When orthorhombic TiV₂Si₆ (C222, no. 21) is calculated with PBEsol, the B_0 is 176 GPa. When RhPtIrAl3 (P4mm) is calculated with PBEsol, the B_0 is 219 GPa. When tetragonal Ni₅AlAs (P4/mmm, no. 123) is calculated with SevenNet-l3i5 (machine-learned potential), the B_0 is 181 GPa. We ran PET-OMat-S (machine-learned potential) on tetragonal Au₅InP (P4/mmm, no. 123) and found that its B_0 is 103 GPa.